Calculated properties

We ran r²SCAN+rVV10 on orthorhombic Fr3CsBrCl3 [No. 38] and found that its calculated bandgap energy is 4.68 eV.